{"compound": "ordered W0.75Mo0.25SO", "space_group": "Pm, #6", "method": "optB88-vdW", "volume per atom [Å³/atom]": 14.9}
{"compound": "ordered Mg0.25Zn0.5Hg0.25Te", "space_group": "Pm, #6", "method": "r2SCAN", "calculated min. direct gap [eV]": 1.018}
{"compound": "In4NSbAs2", "space_group": "Pm, #6", "method": "r2SCAN+D3(BJ)-ATM", "E_form [eV per atom]": -0.12}
{"compound": "ZnSe", "system": "-3% uniaxial strain along [001]", "method": "r2SCAN", "strain-induced change in total energy [meV atom⁻¹]": 3.159, "applied uniaxial stress (σ > 0 for tension) [GPa]": -1.425}
{"compound": "ThCa2S4", "space_group": "Cmmm, #65", "system": "-4.5% uniaxial strain along [001]", "method": "r2SCAN", "softest optical mode frequency at q = 0 (negative if unstable) [1/cm]": 62.85, "relative permittivity ε_r (electronic contribution, averaged over directions)": 4.556, "n_avg (long-wavelength limit, mean over directions)": 2.134}
{"compound": "ordered Cd0.8Mg0.2Te", "space_group": "R3m, #160", "method": "r2SCAN", "theoretical density [g/cm3]": 5.281, "average nearest-neighbor distance [angstrom]": 2.827, "lattice constant a [angstrom]": 4.627, "lattice parameter c [angstrom]": 56.58, "average Mg-site bond length (4 nearest neighbors) [angstrom]": 2.808}
{"compound": "Ba2As", "space_group": "I4/mmm", "system": "-1.5% biaxial strain in the (100) plane", "method": "MACE-MPA-0 (machine-learned potential)", "softest optical mode frequency at q = 0 (negative if unstable) [1/cm]": 29.81}
{"compound": "KNaIn2I2Br2", "space_group": "P2/m", "method": "HSE06", "calculated band gap [eV]": 3.16}
{"compound": "SrHfV2O8", "space_group": "C2/m", "method": "r2SCAN0", "calculated min. direct gap [eV]": 5.740}
{"compound": "Al2SSe2", "space_group": "Cc", "system": "+1% biaxial strain in the (010) plane", "method": "PBEsol", "remark": "without LO-TO splitting", "top zone-centre optical mode [1/cm]": 481}
{"compound": "ordered SrSe0.8Te0.2", "space_group": "Immm, #71", "method": "PBEsol", "hole eff. mass (directional harmonic avg.) [m₀]": 0.423, "Voigt–Reuss–Hill shear modulus [GPa]": 27.36, "modulus of elasticity (Hill average) [GPa]": 67.70, "Poisson's ratio ν_H in the Hill approximation": 0.237, "longitudinal sound velocity v_l (polycrystalline) [km s⁻¹]": 4.101}
{"compound": "Al3PAs2", "space_group": "I-4m2, #119", "system": "at 1 GPa", "method": "r2SCAN", "volume per atom [Å³/atom]": 21.8}
{"compound": "ordered GaAs0.2Sb0.8", "space_group": "R3m, #160", "method": "r2SCAN", "remark": "without LO-TO splitting", "top zone-centre optical mode [1/cm]": 251}
{"compound": "Ru2LaSb2", "space_group": "I4/mmm, #139", "method": "WC", "softest optical mode frequency at q = 0 (negative if unstable) [1/cm]": 79.10}
{"compound": "AuCa2As", "space_group": "Fm-3m, #225", "method": "LDA", "softest optical mode frequency at q = 0 (negative if unstable) [1/cm]": 62.22}
{"compound": "ZrSe", "space_group": "P4/nmm", "method": "PET-OMAD-S (machine-learned potential)", "C44 [GPa]": 33.75, "Poisson's ratio ν_H in the Hill approximation": 0.271, "longitudinal sound velocity v_l (polycrystalline) [km s⁻¹]": 4.303, "shear sound speed (polycrystalline) [km s⁻¹]": 2.410, "θ_D^el [K]": 295.7}
{"compound": "Pd5Ge", "space_group": "C2/m, #12", "method": "PBEsol", "volume per atom [Å³/atom]": 14.6}
{"compound": "ordered Nb0.75Ta0.25Mo", "space_group": "P4/mmm, #123", "method": "PET-MAD-S 1.6 (machine-learned potential)", "C44 [GPa]": 52.60, "Poisson's ratio ν_H in the Hill approximation": 0.317, "longitudinal sound velocity v_l (polycrystalline) [km s⁻¹]": 4.864, "shear sound speed (polycrystalline) [km s⁻¹]": 2.516, "θ_D^el [K]": 327.2}
{"compound": "HfZnAs2", "space_group": "R-3m, #166", "method": "BEEF-vdW", "E_form [eV per atom]": -0.35}
{"compound": "Zn2YLaCa2", "space_group": "Pm, #6", "method": "PBEsol", "remark": "doubtful: it relaxed to a cell whose proportions differ from the given one's by over 8%", "calculated band gap [eV]": 0.00}
{"compound": "CaCs2ClI3", "space_group": "Immm, #71", "method": "AM05", "remark": "doubtful: it includes the strain energy of another functional's geometry", "E_form [eV per atom]": -1.80}
{"compound": "BiAgSrBa", "space_group": "F-43m, #216", "method": "r2SCAN", "softest optical mode frequency at q = 0 (negative if unstable) [1/cm]": 52.33}
{"compound": "ordered Ba0.25Ca0.75Se", "space_group": "P4/mmm, #123", "system": "at 2 GPa", "method": "PET-MAD-S 1.6 (machine-learned potential)", "volume per atom [Å³/atom]": 28.0}
{"compound": "AlPt", "space_group": "Pmmn, #59", "method": "HSE06", "softest optical mode frequency at q = 0 (negative if unstable) [1/cm]": 38.34}